Crystal & System & Theory & Remark & Result \\
\hline
substitutional Mo (Si site, 4.2 Å deep) in Si-terminated RhSi(011) (MnP prototype) & unit cell with b < a < c & rev-vdW-DF2 & a whole plane shifted sideways, so it may depend on the slab's size & z(Mo) − z(top atoms of clean surface) -4.21 angstrom; off-site displacement of Mo 0.47 angstrom; shortest Mo–Rh distance 2.40 angstrom; shortest Mo–Si distance 2.75 angstrom; net Bader charge of Mo 0.93 e; maximum displacement of the host atoms 0.53 angstrom \\
Mo in place of one Si atom 4.4 Å below the Si-terminated C54-TiSi2(111) surface & axes a < b < c & rev-vdW-DF2 & the clean surface is partly reconstructed & z(Mo) − z(top atoms of clean surface) -4.45 angstrom; off-site displacement of Mo 0.26 angstrom; shortest Mo–Si distance 2.53 angstrom; shortest Mo–Ti distance 2.56 angstrom; net Bader charge of Mo -0.19 e; maximum displacement of the host atoms 0.17 angstrom \\
Mo in place of one Ru atom 4.6 Å below the Ru(10-10) surface & - & rev-vdW-DF2 & - & z(Mo) − z(top atoms of clean surface) -4.58 angstrom; off-site displacement of Mo 0.01 angstrom; shortest Mo–Ru distance 2.66 angstrom; net Bader charge of Mo 0.75 e; maximum displacement of the host atoms 0.03 angstrom \\
substitutional molybdenum impurity on a host site 0.7 Å below the stepped (211) face of iridium & - & rev-vdW-DF2 & - & z(Mo) − z(top atoms of clean surface) -0.72 angstrom; off-site displacement of Mo 0.04 angstrom; shortest Mo–Ir distance 2.61 angstrom; net Bader charge of Mo 1.03 e; maximum displacement of the host atoms 0.05 angstrom \\
Mo substituting for one Ta atom at a depth of 3.3 Å in Si-terminated TaSi$_2$(10$\bar{1}$2) & - & rev-vdW-DF2 & - & z(Mo) − z(top atoms of clean surface) -3.35 angstrom; off-site displacement of Mo 0.05 angstrom; shortest Mo–Si distance 2.56 angstrom; net Bader charge of Mo 0.22 e; maximum displacement of the host atoms 0.10 angstrom \\
one molybdenum atom incorporated on the tungsten sublattice of tetragonal WSi$_2$ at 1.2 Å below the silicon-terminated (112) face & - & rev-vdW-DF2 & - & z(Mo) − z(top atoms of clean surface) -1.21 angstrom; off-site displacement of Mo 0.00 angstrom; shortest Mo–Si distance 2.52 angstrom; net Bader charge of Mo 0.15 e; maximum displacement of the host atoms 0.17 angstrom \\
substitutional Mo at a top-layer Al site of the Al-terminated θ-CuAl$_2$(001) surface & Mo moves off-site on relaxation & rev-vdW-DF2 & run without spin, though it may be magnetic & z(Mo) − z(top atoms of clean surface) -0.27 angstrom; off-site displacement of Mo 1.03 angstrom; shortest Mo–Al distance 2.54 angstrom; shortest Mo–Cu distance 2.84 angstrom; net Bader charge of Mo -1.13 e; maximum displacement of the host atoms 0.96 angstrom \\
Mo in place of one Rh atom 1.2 Å below the Rh(110) surface & - & rev-vdW-DF2 & - & z(Mo) − z(top atoms of clean surface) -1.15 angstrom; off-site displacement of Mo 0.05 angstrom; shortest Mo–Rh distance 2.57 angstrom; net Bader charge of Mo 0.98 e; maximum displacement of the host atoms 0.05 angstrom \\
Mo_Ni defect 0.2 Å beneath the Al/Ni-terminated (110) surface of NiAl & - & rev-vdW-DF2 & - & z(Mo) − z(top atoms of clean surface) 0.04 angstrom; off-site displacement of Mo 0.24 angstrom; shortest Mo–Al distance 2.58 angstrom; shortest Mo–Ni distance 2.91 angstrom; net Bader charge of Mo -1.49 e; maximum displacement of the host atoms 0.11 angstrom \\